Calculated properties

At the r2SCAN+rVV10//rev-vdW-DF2 level, the reaction Ru(Me-amd)2(CO)2* → Ru(CH3NC(CH3)NCH2)(Me-amd)(CO)2* + H* on Ru(10-15) precovered with 5.9 O per nm² (1.69 nm² cell, Me-amd: N,N'-dimethylacetamidinate) (remark: the same calculation in rev-vdW-DF2 missed its lab check on clean surfaces' barriers; the layer rearranges into a higher form than its reference, and a lower one may exist; the search may have missed a lower arrangement of the layer) shows an activation barrier from the adsorbed reactant of 1.29 eV and an energy of the transition state relative to the gas-phase reactant of -3.41 eV.
According to DFT (r2SCAN), silicon replacing lanthanum next to a vacancy on the oxygen sublattice in hexagonal La2O3 (charge +2, at a 6-fold site of O, C1 but nearly Cs symmetry, local vibrational mode: the 4th highest of 4) (remark: its lab check passed, but had no case like this) has a harmonic wavenumber of 773 cm-1 and a harmonic wavenumber (³⁰Si in place of ²⁸Si at the defect's Si) of 764 cm-1.
According to hybrid DFT (HSE06), gallium replacing silicon next to gallium replacing silicon in zinc-blende Si0.5Ge0.5 (an ordered alloy, charge -1, spin 1/2, about C2v symmetry, nucleus: Si with 4 Ge at 2.39 to 2.41 Å, 6.1 Å from the atom with the most spin, mean of 4 alike) (remark: the cell is far too small for this state) has a net spin on the atom (in its Voronoi cell) of 0.009 electrons and a net p spin on the atom (in its PAW sphere) of 0.005 electrons.
According to r2SCAN + defect scattering theory, an oxygen interstitial defect next to a vacancy on the aluminum sublattice in Al3Nb in I4/mmm, tetragonal (vacancy on the 2b Al site, D022 structure) (remark: not checked against measurements; only the initial slope, as a whole at.% may add far less) has a residual resistivity in the dilute limit (averaged over directions) of 583 μΩ cm per at.%, a residual resistivity in the dilute limit (along a) of 581 μΩ cm per at.% and a residual resistivity in the dilute limit (along c) of 588 μΩ cm per at.%.
According to ωB97M-V/SMD//B3LYP-D4, the first intermediate species in the splitting of the Ga–P linkage of Ga(OH)2(H2O)–PH2 (a molecular cluster model of GaP) by H3PO4 attack in water (1 further explicit water, etchant at 1 mol/L, a path on which the metal first binds the new group; at this point: with the bond whole and a new group other than water on the metal) has a Ga-P Wiberg bond order (bond to the leaving group) of 1, an intrinsic atomic orbital charge on the central Ga of 1.11 e and an intrinsic atomic orbital charge on the leaving P of -0.17 e.
At the LAK on r2SCAN geometries level, an In atom (bonded to 6 O; to 5 O without the defect; 2.91 Å from the defect) at interstitial H (charge -1; as a hydroxyl; nearest metals Ga at 2.6 Å, In at 2.7 Å, In at 2.9 Å, In at 2.9 Å and Ga at 2.9 Å) in a-In-Ga-O (cation ratio In:Ga = 1:1) (remark: such values missed their lab check, which had only other elements; a learned potential made the glass; metals trap two of the electrons, and in HSE06 such forms are almost never as stable as charge +1) shows a quadrupole coupling C_Q of ¹¹⁵In of 307 MHz.
According to r2SCAN+rVV10 + harmonic transition-state theory on rescaled r2SCAN geometries and vibrations, bromine diffusing interstitially in CoSi in P2_13, cubic (on the way Br takes a site of Co and pushes that atom out, under 1 bar of Br2, as if the solution stayed dilute and no compound formed) (remark: not checked against measurements; the small cell strains the interstitial, raising its energy; the small cell strains the saddle, raising its energy; one saddle of the network is mostly a move of host atoms, with an assumed prefactor; an unconverged hop may be higher) has a log10 of the permeability in atoms/(m s) (100 °C) of -146.3, a log10 of the permeability in atoms/(m s) (400 °C) of -73.6 and a log10 of the permeability in atoms/(m s) (800 °C) of -39.9.
According to r2SCAN+rVV10//rev-vdW-DF2, the HI adsorbate on Rh(111) precovered with ethylcyclopentadienyl at an areal density of 1.9 nm⁻² (1.57 nm² cell) (remark: the same calculation in rev-vdW-DF2 missed its lab check on clean surfaces; the slab's lower magnetic state isn't used) has an adsorption energy (negative if bound) of -0.65 eV.
At the DFT (r2SCAN) level, lutetium replacing hafnium next to sulfur replacing oxygen in monoclinic HfO2 (charge +3, at a 3-fold site of O, C1 symmetry, local vibrational mode: the highest of 2, mainly a stretch of O-S) (remark: its lab check passed, but had no case like this) shows an isotope shift of the harmonic wavenumber (³⁴S in place of ³²S at the defect's S) of -9.4 cm-1 and an isotope shift of the harmonic wavenumber (¹⁸O in place of ¹⁶O at an O 1.57 Å from the defect's S) of -25.9 cm-1.
At the ωB97M-V/C-PCM//B3LYP-D4 level, Si–Ge bond cleavage in SiH(GeH3)F-GeH3 (a cluster model of SiGe) by HF in aqueous solution (3 further explicit waters, etchant at 1 mol/L, associative path) (remark: this method missed its lab check) shows a Gibbs energy of the first intermediate relative to the separated reactants (adduct, 25 °C) of 46.5 kJ/mol.
At the LAK ΔSCF on r2SCAN geometries level, an In atom (neighbours O at 2.06, 2.08, 2.15, 2.18 and 2.23 Å; nearest metal Ga at 3.06 Å; 2.29 Å from the defect) at an O vacancy (charge +2; the missing O was bonded to 1 In and 2 Ga; nearest metals Ga at 2.1 Å, In at 2.3 Å, Ga at 3.1 Å, Ga at 3.5 Å and In at 3.6 Å) in a-In-Ga-O (cation ratio In:Ga = 1:5) (remark: not checked against measurements; a learned potential made the glass; without the cell's charged background, about 0.2 eV higher per unit of positive charge) shows a core-level In 3d binding-energy shift (relative to its element's mean in the defect-free film) of 0.64 eV.
According to r2SCAN+rVV10 on r2SCAN geometries, cleavage through a sheet of interstitial H in the (100) plane of TiN in Fm-3m, cubic (2.79 H per nm² or 1 per 4 primitive cells of the plane, neutral cell, cut between atomic planes 2.12 Å apart, with Ti and N outermost on both sides) (remark: not checked against measurements) has a change in the relaxed work of separation per H atom (its segregation energy from the crystal to the new surface, negative if it embrittles) of -2.22 eV, a relative change in the relaxed work of separation (from the pure crystal's) of -27.8 % and a relaxed work of separation (both faces together) of 2.58 J/m².
According to r2SCAN+rVV10, the etch step F(g) → F (on the site's own Si), with the surface's Ge-Si (the named bond) parted (the first reaction of F• near the Si-Ge back bond of (*Ge)2(*SiF)SiF; Ge in place of two of the site's Si neighbours) on F-terminated Si(100)-(2×1), one F per dimer atom (1.18 nm² cell) (remark: its electronic state is in doubt) has a length of the new Si-F bond in the product of 1.59 Å.
At the r2SCAN-D4//ωB97X-D3(BJ) level, the gas-phase abstraction Hf(N(CH3)2)3Cp + CH3 → Hf(CH3NCH2)(N(CH3)2)2Cp + CH4 (remark: the same calculation in ωB97M-V missed its lab check on transition metals' reaction enthalpies) shows a reaction enthalpy at 298 K of -68.4 kJ/mol.
According to r2SCAN+rVV10 on rescaled r2SCAN geometries, O trapped at a vacancy of Ta in TaB2 in P6/mmm (O next to 2 B, including the vacancy's formation, O taken from O2 gas, removed Ta referred to the pure element) (remark: not checked against measurements; the real crystal is probably full of vacancies, unlike this ideal one) has a solution energy (without zero-point energy) of 0.67 eV and a solution energy (with zero-point energy from r2SCAN) of 0.73 eV.
At the DFT (r2SCAN) level, interstitial H at the P core of the 30° Shockley partial in InP in F-43m (Burgers vector 1/6⟨112⟩, line along ⟨110⟩, glide plane (111), core structure: glide set, with its core atoms paired along the line, one defect per 16.7 Å of line) (remark: this method missed its lab check in Si; includes the potential of a charged line, which depends on the cell) shows a binding energy to the dislocation (positive if they attract, Fermi level 0.49 eV above the valence band) of 0.86 eV and a binding energy to the dislocation (positive if they attract, Fermi level 0.99 eV above the valence band) of 1.86 eV.
At the DFT (r2SCAN) level, an O atom (bonded to 1 Ga and 3 Zn; 3.20 Å from the defect) at an O vacancy holding one H (charge -1; as H on metal; the missing O was bonded to 1 Ga and 3 Zn; nearest metals Zn at 1.7 Å, Ga at 1.8 Å, Zn at 2.1 Å, Zn at 2.1 Å and Ga at 3.4 Å) in a-In–Ga–Zn–O with cation ratio In:Ga:Zn = 1:3:6 (remark: not checked against measurements; a learned potential made the glass; it may ionize in a larger cell; metals trap two of the electrons, and in HSE06 such forms are almost never as stable as charge +1; without the cell's charged background, about 0.2 eV higher per unit of positive charge; with the core hole its sign may differ) shows an initial-state O 1s binding-energy shift (relative to its element's mean in the defect-free film) of 0.56 eV and an initial-state O 1s binding-energy shift (relative to the same atom without the defect) of -0.12 eV.
According to TASK, interstitial O near the interface of HfSiO4 on Si(001) (0.8 Å into the Si from interface 2, the lower (001) face of Si against HfSiO4, bonded to 2 Si at charge 0, bonded to 1 Hf + 1 Si at charge -2) (remark: one site in one model; one charge is only metastable; its depth differs with its charge; the same calculation in HSE06 missed its lab check) has a transition level above valence band of Si (0/-1) of 2.22 eV.
According to r2SCAN+rVV10//rev-vdW-DF2, the reaction Hf(HN(CH3)2)(N(CH3)2)2(NH2)(Cp)* → Hf(N(CH3)2)2(NH2)(Cp)* + HN(CH3)2* on Hf/N-terminated HfN(100) (remark: the same calculation in rev-vdW-DF2 missed its lab check; only an estimate, as no saddle converged) has an activation barrier from the adsorbed reactant of 0.32 eV.
At the DFT (r2SCAN) level, Ru-for-Al substitution at the Σ9 (221)[1-10] STGB of CsCl-type NiAl (substituting for Al 0.2 Å from the boundary plane, one solute atom per 0.74 nm²) (remark: not checked against measurements) shows a segregation energy from a substitutional site in bulk NiAl (negative if bound) of -0.61 eV.
At the DFT (r2SCAN) level, a Ga atom (bonded to 5 O; 3.66 Å from the defect) at an O vacancy (charge 0; the missing O was bonded to 3 Ga and 1 Zn; nearest metals Ga at 1.4 Å, Ga at 1.8 Å, Ga at 2.4 Å, Zn at 2.5 Å and Ga at 3.7 Å) in a-In–Ga–Zn–O with cation ratio In:Ga:Zn = 1:4:1 (remark: such values missed their lab check; a learned potential made the glass) shows a quadrupole coupling C_Q of ⁷¹Ga of 15.8 MHz and a field-gradient asymmetry η of 0.53.
At the PBE0-D3(BJ)/SMD//B3LYP-D4 level, the aqueous cleavage of the Si-H bond of Si(SiH3)3-H (a cluster model of silicon) by HF (4 further explicit waters, etchant at 1 mol/L, associative path) (remark: this method missed its lab check) shows a Gibbs energy of the reactant complex relative to the separated reactants (25 °C) of 29.4 kJ/mol, a Gibbs energy of the intermediate relative to the separated reactants (adduct, 25 °C) of 83.5 kJ/mol, a Gibbs energy of the second transition state relative to the separated reactants (Si-H breaks and H transfer, 25 °C) of 87.4 kJ/mol and a Gibbs energy of the product complex relative to the separated reactants (25 °C) of -1.7 kJ/mol.
According to HISS, Rh on Ti's site in tetragonal SrTiO3 in I4/mcm (net spin 1 μB at charge 0 and 0 μB at charge -1) (remark: depends on the cell's size; may include a distortion of the host itself) has a mass-weighted displacement ΔQ between the charge states (0/-1) of 2.13 amu^½ Å and a largest displacement of an atom between the charge states (0/-1) of 0.09 Å.
At the DFT (r2SCAN) level, an O atom (bonded to 4 Zn; 3.16 Å from the defect) at an O vacancy (charge 0; the missing O was bonded to 1 In and 3 Zn; nearest metals In at 1.4 Å, Zn at 1.9 Å, Zn at 2.0 Å, Zn at 2.2 Å and Zn at 3.2 Å) in a-In–Ga–Zn–O with cation ratio In:Ga:Zn = 2:1:3 (remark: not checked against measurements; a learned potential made the glass; with the core hole its sign may differ) shows an initial-state O 1s binding-energy shift (relative to its element's mean in the defect-free film) of -0.22 eV and an initial-state O 1s binding-energy shift (relative to the same atom without the defect) of -0.07 eV.
At the rev-vdW-DF2 level, an ordered monolayer of the thiol C7H8S (R-SH → RS* + ½ H2, R = benzyl) on bare Mo(110) (4.09 molecules per nm², 2 per cell) shows a mean number of bonds to the surface of 3.5 per molecule and a mean bond length from the molecule's S to the surface's Mo of 2.54 Å.
According to DFT (r2SCAN), a Zn atom (bonded to 5 O; 2.60 Å from the defect) at interstitial H (charge -1; as a hydroxyl; nearest metals Ga at 2.4 Å, Ga at 2.5 Å, Ga at 2.5 Å, Ga at 2.6 Å and Zn at 2.6 Å) in a-Ga-Zn-O (cation ratio Ga:Zn = 5:1) (remark: not checked against measurements; a learned potential made the glass; metals trap two of the electrons; includes a lasting rearrangement of the glass; without the cell's charged background, about 0.2 eV higher per unit of positive charge; with the core hole its sign may differ) has an initial-state Zn 1s binding-energy shift (relative to its element's mean in the defect-free film) of 0.36 eV and an initial-state Zn 1s binding-energy shift (relative to the same atom without the defect) of 0.43 eV.
At the r2SCAN ΔSCF on r2SCAN+rVV10 geometries level, a surface Cu atom (bonded to 7 Cu, and to N of the adsorbate; 0.1 Å above the adsorbate-free surface's top heavy atom; one of 4 alike) beside the adsorbed product of the step N2H4 → NH2* + NH2* (N2H4 dissociates at its N-N bond) on clean Cu(110) (coverage 0.93 per nm²) (remark: the product may have lower forms) shows a core-level Cu 2p3/2 binding energy (from the Fermi level, calibrated to one measured line) of 932.30 eV, a core-level Cu 2p3/2 binding-energy shift (relative to the substrate's own line) of -0.51 eV, an initial-state part of the Cu 2p3/2 shift (relative to the substrate's own line) of -0.44 eV and a final-state (screening) part of the Cu 2p3/2 shift (relative to the substrate's own line) of -0.07 eV.
At the ωB97X-D3(BJ) level, the vapor-phase reaction Cp₂MoH₂ + TiCl4 ⟶ Cp₂Mo(H)Cl + TiHCl3 shows a Ti-H distance (new bond in the second product) of 1.65 Å, a Ti-H Mayer bond order (new bond in the second product) of 0.97 and a Hirshfeld charge on the Ti in the second product of 0.44 e.
At the optB86b-vdW on r2SCAN geometries level, Mn on Al's site in RhAl in Pm-3m (remark: not checked against measurements) shows a solution energy (against bulk Mn and bulk Al) of 1.39 eV.
According to hybrid DFT (HSE06), fluorine replacing oxygen next to silicon replacing hafnium in ordered Hf0.5Zr0.5O2 in Pc, monoclinic (polar orthorhombic phase, Hf and Zr in alternate (001) planes, charge 0, spin 1/2, on the O site with 2 Hf and 1 Zr at a mean 2.11 Å, about C1 symmetry, nucleus: Hf with 7 O at 2.03 to 2.26 Å, 3.39 Å from the atom with the most spin) (remark: this charge is never the stable one; the isotropic part lacks core polarization) has an isotropic ¹⁷⁷Hf hyperfine coupling a of 15.8 MHz and an axial ¹⁷⁷Hf hyperfine coupling b (A∥ = a + 2b) of 1.04 MHz.
According to r2SCAN on HSE06 geometries, Al on Si's site next to interstitial Li in alpha-quartz SiO2 in P3221 (charge -1, spin 1/2, about C1 symmetry, nucleus: O with 2 Si at 1.60 to 1.67 Å, 1.67 Å from the atom with the most spin) (remark: this charge is never the stable one; in a test radical the isotropic part was over 25% off the all-electron value) has an isotropic ¹⁷O hyperfine coupling a of -103 MHz and an axial ¹⁷O hyperfine coupling b (A∥ = a + 2b) of -15.0 MHz.
At the optB88-vdW on rev-vdW-DF2 geometries level, an ordered monolayer of the phosphonic acid C12H27O3P (R-PO(OH)2 → RPO3H* + ½ H2, R = dodecyl) on clean Ta(110) (remark: not checked against measurements; a small difference, which magnifies errors) shows a reaction energy per added molecule (on going from 3.72 to 4.35 per nm², negative if favourable) of -4.3 eV and a reaction energy per added molecule (on going from 4.35 to 5.21 per nm², negative if favourable) of -4.1 eV.